We ran Stillinger-Weber (force field) on Cd2Zn6S7Se (space group P3m1) (+1.6% biaxial strain in the (0001) plane) and found that its energy relative to the unstrained cell is 4.927 meV/atom and its mean in-plane stress, positive in tension is 2.312 GPa.
When CRh3Y (space group Pm-3m, cubic) (+3% uniaxial deformation along [111]) is calculated with DFT-LDA, the energy relative to the unstrained cell is 8.888 meV/atom and the uniaxial stress, positive in tension is 6.754 GPa.